Calculated properties

[SevenNet-0 (machine-learned potential)] ZrSe2 (space group P42/nmc): volume per atom = 23.9 A^3/atom
[PBEsol] Al4PSb3 (space group Pmm2), ε_biax = +2% in the (001) plane (remark: without LO-TO splitting): top zone-centre optical mode = 385 cm⁻¹
[PBEsol] Co2Pt5NiSi8 (space group Cm): density of states within about 0.4 eV of the Fermi energy = 0.252 states/eV per atom
[PBE] Co2SiGe (space group Pmc21), -1.6% uniaxial deformation along [100]: longest Ge bond length in the first coordination shell = 2.675 Å, mean ε_trans = 0.516 %
[PBE] Ti2VMoSi4 (space group Pmm2): ΔH_f = -0.39 eV/atom
[PBEsol] MnTe (space group I-4m2): a-axis lattice constant = 4.392 Å, c-axis lattice parameter = 6.003 Å, density = 5.235 g/cc, ⟨d_NN⟩ = 2.660 Å; vs measured: MnTe (hexagonal, P63/mmc): density = 6 g/cm³ (298 K)
[PBEsol] Nb2TiRe (space group P2/m), ε_biax = +1.2% in the (001) plane: a-axis lattice constant = 2.841 Å, unit-cell edge length b = 4.570 Å, c-axis lattice parameter = 5.165 Å, density = 10.63 g/cc, ⟨d_NN⟩ = 2.674 Å, shortest Ti nearest-neighbour distance = 2.676 Å
[WC] AgW2O6 (space group Fm-3m): density of states within about 0.2 eV of the Fermi energy = 0.156 states/eV per atom